Calculated properties

OH-terminated anatase TiO₂(001) with 4.7 terminal OH groups per nm², reaction O-H* + O-Ti(OtBu)3* → (O)2Ti(OtBu)2* + tBuOH (later ligand exchange; following O-H* + Ti(OtBu)4 → O-Ti(OtBu)3* + tBuOH; the grafted Ti is bonded to one O and one OH of the surface), surface supercell of 1.28 nm² / ωB97M-V//r2SCAN+rVV10 (remark: not checked against measurements) / reaction energy to the separated products 1.53 eV / ΔE_rxn (separated products, best site found) 0.62 eV / reaction energy ΔE before by-product desorption, products adsorbed 0.13 eV / ΔE_des of the gaseous product 1.40 eV
reaction NiCl₂* + Si* → NiCl* + SiCl* on Si-terminated NiSi₂(111) precovered with 15.6 Si per nm², A = 1.15 nm² / r2SCAN+rVV10//rev-vdW-DF2 (remark: this method puts whole depositions too far uphill; an adsorbed state may be short-lived; it may split as it lands; the surface itself rearranges) / surface reaction energy ΔE, each adsorbate in its own cell -0.61 eV
CH₃CHCH* dissociating to CH₃CCH* + H* on Al/Cu-terminated θ-CuAl₂(101) / optB88-vdW//rev-vdW-DF2 (remark: not checked against measurements) / surface reaction energy ΔE, each adsorbate in its own cell 0.19 eV
elementary step SiCl₂F* → SiCl₂* + F* at the Co/Si-terminated (110) surface of CoSi₂ / optB88-vdW//rev-vdW-DF2 (remark: not checked against measurements) / surface reaction energy ΔE, each adsorbate in its own cell 0.26 eV
surface reaction MoCl₅(ads) + SiI₃(ads) → MoCl₄(ads) + SiClI₃(ads) on Si-terminated Mo₅Si₃(110) / RPBE//rev-vdW-DF2 (remark: this method puts whole depositions too far uphill; a bond is so stretched that an adsorbate may be little more than its pieces) / surface reaction energy ΔE, each adsorbate in its own cell -1.06 eV
dissociation of adsorbed SiH₄ to adsorbed SiH₃ and H on Mo(110) with 1.7 preadsorbed acetylacetonate ligands per nm², 1.75 nm² cell, acac: acetylacetonate / r2SCAN+rVV10//rev-vdW-DF2 (remark: not checked against measurements; the layer rearranges into a higher form than its reference, and a lower one may exist; an adsorbed state may be short-lived; it may split as it lands; the search may have missed a lower arrangement of the layer) / surface reaction energy ΔE, each adsorbate in its own cell -0.63 eV
step H₂* + Cl* → HCl* + H* on Rh(211) with a preadsorbed Cl coverage of 5.6 nm⁻², A = 1.07 nm² / rev-vdW-DF2 (remark: not checked against measurements) / surface reaction energy ΔE, each adsorbate in its own cell 0.04 eV
amorphous phase of LaAlO₃, reaction Al-O + CH3OH → Al-OCH3 + H-O of one molecule with one Al-O bond, Al–O scission at a site chosen as representative, 1.75 Å bond, target Al bound to 4 O, leaving-group O shared by 2 Al and 2 La at 85°, 121° and 126° to the cleaved bond / r2SCAN on r2SCAN+rVV10 geometries (remark: the same calculation in r2SCAN+rVV10 missed its lab check on reaction energies; a learned potential made the glass; other bonds change too; the search is unsure in glasses with a metal; the attacked bond doesn't fully break) / energy of reaction from the separated gas molecule and glass, negative when energetically favored 2.76 eV
elementary step Zr(CH₃)I₃(ads) + H(ads) → ZrI₃(ads) + CH₄(ads) on D023-ZrAl₃(110) (Al termination) / optB88-vdW//rev-vdW-DF2 (remark: this method puts whole depositions too far uphill) / surface reaction energy ΔE, each adsorbate in its own cell 0.16 eV
amorphous phase of HfSiO₄, reaction Hf-O + HBr → Hf-Br + H-O of one molecule with one Hf-O bond, one 1.99 Å bond chosen for a low-energy saddle point, first coordination shell 5 O around the attacked Hf and 1 Si + 1 Hf around the leaving O, whose bond angle is 109° / r2SCAN on r2SCAN+rVV10 geometries (remark: the same calculation in r2SCAN+rVV10 missed its lab check on reaction energies; a learned potential made the glass; other bonds change too; the search is unsure in glasses with a metal; the attacked bond doesn't fully break) / energy of reaction from the separated gas molecule and glass, negative when energetically favored -0.40 eV
the reaction Hf(NH2)Br3* → Hf(NH2)Br2* + Br* on Hf/N-terminated HfN(100) / optB88-vdW//rev-vdW-DF2 (remark: this method puts whole depositions too far uphill) / surface reaction energy ΔE, each adsorbate in its own cell 0.68 eV
amorphous phase of Al₃O₃N, reaction Al-N + NH3 → Al-NH2 + H-N of one molecule with one Al-N bond, site-averaged over 3 representative bonds / PBE0-D3(BJ) on r2SCAN+rVV10 geometries (remark: the same calculation in r2SCAN+rVV10 missed its lab check on reaction energies; a learned potential made the glass; the search is unsure in glasses with a metal; at some sites the attacked bond doesn't fully break; at some sites it includes a lasting rearrangement of the glass) / energy of reaction from the separated gas molecule and glass, negative when energetically favored 1.60 eV